According to r²SCAN, LuNi$_{2}$ (Fd-3m) (using the ScNi$_{2}$ cell parameters) has a magnetization M of 0.00 μB per atom.